Crystal, Symmetry, System, Functional, Result
Fe8Al3, R-3m, spins ferromagnetic, MS2, magnetic moment per atom 1.59 μ_B/atom
V₂SnO₆, "C2/c, monoclinic", in the unit cell of SnNb₂O₆, HSE06, threshold energy for strong absorption (10 per micrometer) 1.900 eV; R(589 nm) 26.75 %; refractive index n (λ = 589 nm) 3.044; optical extinction coefficient at a wavelength of 589 nm 0.519; refractive index n (λ = 193 nm) 1.974; optical extinction coefficient at a wavelength of 193 nm 1.438